DFT results

[r2SCAN+rVV10] cubic Br6Cs2Tc (space group Fm-3m): volume = 33 Å³ per atom
[r2SCAN+U] orthorhombic Cl2CrO (space group Immm) (remark: the magnetic order is undecided): largest atomic moment = 1.84 μB, magnetisation = 0.31 T, size of the spin polarisation at Fermi level = 100 %, lead of parallel spins over the best other order = 0.0 meV per magnetic atom
[r2SCAN+rVV10] orthorhombic RbTe (space group Pbam): bulk modulus = 17 GPa
[HSE06] tetragonal Bi2CdLi2Mg (space group P-4m2): calculated band gap = 0.3 eV
[r²SCAN] orthorhombic BeLiN (space group Pnma): net magnetic moment = 0.0 μB per atom
[PBE] tetragonal La2MgSb4 (space group P-4m2), compare: elements: volume in PBE = 31.05 Å³ per atom, formation energy in PBE = -0.829 eV per atom
[r²SCAN] hexagonal H7Mg3Mn (space group P6_3/mmc): formation energy = -0.3 eV per atom
[PBE] Ta5AlGe2 (space group I4/mcm): net magnetic moment = 0.0 μB per atom
[r²SCAN] tetragonal GaO6SbSr2 (space group I4/m): density = 6.30 g/cm³, energy above competing phases = -13 meV/atom, cohesive energy = 5.07 eV/atom [lab value: density = 6.22 g/cm³ (tetragonal)]
[r2SCAN+rVV10] rhombohedral Ga2KPt (space group R-3m): formation energy = -0.5 eV per atom
[r²SCAN] Bi4O7 (space group P21): net magnetic moment = 0.0 μB per atom
[r2SCAN+rVV10] monoclinic Bi2Ni (space group P2_1/m): net magnetic moment = 0.0 μB per atom